{"compound": "clean (10-10) face of GaN", "system": "reaction Mg (adatom) + Ga (top layer) → Mg (top layer) + Ga (adatom) (incorporation of an adatom), 1.32 nm² supercell", "method": "r²SCAN+rVV10", "Bader charge of the Mg atom (as an adatom) [e]": 1.16, "Bader charge of the Mg atom (in the top layer) [e]": 1.70}